{"formula": "Zr4VZn3", "sg": "P4/mmm", "xc": "r2SCAN", "remark": "metallic, and in good metals electrons carry most of the heat", "bulk-to-shear modulus ratio": 2.29, "longitudinal sound velocity [km s⁻¹]": 5.10, "v_t [km s⁻¹]": 2.68, "mean sound speed [km s⁻¹]": 3.00, "Debye temp. [K]": 337, "glass limit of κ_lat [W/m·K]": 0.83}
{"formula": "Ca4BiNSe", "sg": "Cmcm", "xc": "r2SCAN+rVV10", "bulk-to-shear modulus ratio": 1.46, "longitudinal sound velocity [km s⁻¹]": 4.76, "v_t [km s⁻¹]": 2.85, "mean sound speed [km s⁻¹]": 3.15, "Debye temp. [K]": 321, "glass limit of κ_lat [W/m·K]": 0.68}
{"formula": "Cd4Al6MoO16", "sg": "I-43m", "xc": "r2SCAN", "bulk-to-shear modulus ratio": 2.74, "longitudinal sound velocity [km s⁻¹]": 5.79, "v_t [km s⁻¹]": 2.87, "mean sound speed [km s⁻¹]": 3.22, "Debye temp. [K]": 394, "glass limit of κ_lat [W/m·K]": 1.1}
{"formula": "La2Mg4CoRh", "sg": "Amm2", "xc": "r2SCAN", "remark": "metallic, and in good metals electrons carry most of the heat", "bulk-to-shear modulus ratio": 2.35, "longitudinal sound velocity [km s⁻¹]": 4.07, "v_t [km s⁻¹]": 2.12, "mean sound speed [km s⁻¹]": 2.37, "Debye temp. [K]": 248, "glass limit of κ_lat [W/m·K]": 0.57}